[r2SCAN on HSE06 geometries] monoclinic hafnium oxide [P21/c], La on the Hf site (LaHf), charge +2, spin 3/2, about C1 symmetry, nucleus: O with 3 Hf at 2.09 to 2.24 Å and 1 O at 2.31 Å, 8.01 Å from the atom with the most spin (remark: a lower, rearranged state exists): oxygen-17 quadrupole coupling constant (QCC) = -6.20 MHz, Voronoi atomic spin population ρ = 0.395 electrons
[PBEsol on HSE06 geometries] corundum (alumina), F on the O site paired with Ge on the Al site (FO–GeAl), charge +1, spin 1/2, about C1 symmetry, nucleus: O with 3 Al at 1.86 to 1.96 Å and 1 Ge at 1.91 Å, 1.91 Å from the atom with the most spin (remark: this charge is never the stable one; the sign means little, as η is near 1): oxygen-17 quadrupole coupling constant (QCC) = -2.91 MHz
[r2SCAN on HSE06 geometries] m-zirconia, F on the O site paired with Ti on the Zr site (FO–TiZr), charge 0, spin 1/2, on the O site with 3 Zr at a mean 2.09 Å, about C1 symmetry, nucleus: O with 2 Zr at 2.05 to 2.06 Å and 1 Ti at 2.08 Å, 2.08 Å from the atom with the most spin: oxygen-17 quadrupole coupling constant (QCC) = 0.73 MHz, Voronoi atomic spin population ρ = -0.004 electrons
[r2SCAN on HSE06 geometries] alpha-quartz SiO2 [P3221], Al on Si's site next to interstitial Na, charge +1, spin 1/2, about C1 symmetry, nucleus: O with 2 Si at 1.60 to 1.63 Å, 2.57 Å from the atom with the most spin (remark: HSE06, which gave the structure, may spread the hole too far): oxygen-17 quadrupole coupling constant (QCC) = -4.65 MHz, Voronoi atomic spin population ρ = 0.077 electrons
[r2SCAN on HSE06 geometries] zircon (ZrSiO4), La on the Zr site paired with La on the Zr site (LaZr–LaZr), charge -1, spin 1/2, about Cs symmetry, nucleus: O with 1 Si at 1.62 Å and 2 La at 2.39 to 2.41 Å, with the most spin: oxygen-17 quadrupole coupling constant (QCC) = -4.83 MHz, Voronoi atomic spin population ρ = 0.303 electrons
[HSE06] hafnon (hafnium silicate), F on the O site paired with P on the Si site (FO–PSi), charge -1, spin 1/2, about C1 symmetry, nucleus: O with 1 P at 1.78 Å and 2 Hf at 2.04 to 2.08 Å, 1.78 Å from the atom with the most spin (remark: this charge is never the stable one; the sign means little, as η is near 1): oxygen-17 quadrupole coupling constant (QCC) = -3.02 MHz, EFG asymmetry parameter η = 0.93